DFT results

Calculations on F-43m ZnTe with [Ga_Zn] = 1.1×10²¹ cm⁻³ (6.25% of Zn sites) (periodic doping, neutral charge state, lattice vectors held at pristine r2SCAN+rVV10 values, SOC off) with HSE06 on r2SCAN geometries (remark: not checked against measurements; unreliable, as the coarse k-mesh may polarize the carriers falsely; its carriers are neither clearly free nor bound) yield a magnetic moment per dopant of 1 μB, a magnetic moment on Ga of 0.26 μB and a magnetic moment on Ga's neighbors of 0.40 μB.

Calculations on a surface N atom (bonded to 5 Ti, and to Mo of the adsorbate; level with the adsorbate-free surface's top heavy atom) beside intact adsorbed MoOCl4 on bare TiN(100) surface (surface coverage 0.86 nm⁻²) with r2SCAN+rVV10 (remark: partly dissociated, with a bond stretched by over 18%; may be in another magnetic state) yield a shortest bond length N-Ti of 2.06 Å, a longest bond length N-Ti of 2.18 Å and a bond length N-Mo (to the adsorbate) of 2.21 Å.

Calculations on an O atom (bonded to H and C, and to Zn of the surface; donating an H bond to O) of intact adsorbed HCOOH on hydroxylated wz-ZnO(0001) (5.6 μ-OH nm⁻²) (surface coverage 0.92 nm⁻²) with PBEsol ΔSCF on r2SCAN+rVV10 geometries (remark: not checked against measurements; the slab has an unscreened polarization field; at best metastable, as a reacted form is lower; a bond of the surface opens) yield a core-level O 1s binding-energy shift (relative to O bonded to H and C in gaseous HCOOH) of -4.91 eV.

Calculations on an O atom (bonded to 3 Ga; 2.83 Å from the defect) at an O vacancy holding one H (charge +1; as H on metal; the missing O was bonded to 3 Ga; nearest metals Ga at 1.8 Å, Ga at 2.1 Å, Ga at 2.4 Å, Ga at 3.2 Å and Ga at 3.5 Å) in Ga2O3 in the amorphous phase with HSE06 on r2SCAN geometries (remark: such values missed their lab check; a learned potential made the glass) yield a quadrupole coupling C_Q of ¹⁷O of 4.37 MHz.